{"compound": "PdZrAs₂", "space_group": "P4/nmm", "method": "PET-OMAD-S (machine-learned potential)", "average volume per atom [A^3/atom]": 17.2}